Simulation summary

compound; space group; functional; energy relative to the composition-weighted average of Sc₃Co₂Zn and Sc₃Ni₂Zn in their P4/mmm forms [meV/atom]; Poisson's ratio νH in the Hill approximation; polycrystalline longitudinal sound velocity [km s⁻¹]; shear sound speed (polycrystalline) [km s⁻¹]; elastic-constant Debye temperature TD [K]
intermetallic Sc₆Co₃NiZn₂; #107; PBEsol; 2.493; 0.303; 5.521; 2.936; 389.2